compound; symmetry; functional; remark; ΔH_f [eV atom⁻¹]
In1 Ti8; I4/mmm, tetragonal; r2SCAN; -; -0.07
ZrGeO4; P-4m2; r2SCAN; doubtful; -2.54
BiSF; Pnma; HSE06+D3(BJ); doubtful: it includes the strain energy of another functional's geometry; -1.38
P4 Sb1 Sc5; R-3m, rhombohedral; SevenNet-l3i5 (machine-learned potential); -; -1.39
Mg4 S1 Sn2 Te5; P3m1, trigonal; optB88-vdW; doubtful: it includes the strain energy of another functional's geometry; -0.75
Ir1 Rh1 Ru4 Si2; P-4m2, tetragonal; PBEsol; -; -0.05
Se4 Sn1 Te1 Zn4; R3m, rhombohedral; rev-vdW-DF2; -; -0.38
Ge1 S1 Se3 Sn1; P3m1, trigonal; SCAN; doubtful: it includes the strain energy of another functional's geometry; -0.23